Simulation summary

HfTi₂Te₆ (P3̄1m), atomically thin sheet, 4 layers
functional: HISS
theoretical band gap: 0.00 eV

La₃B₄ (Immm)
functional: GGA-PBEsol
theoretical band gap: 0.00 eV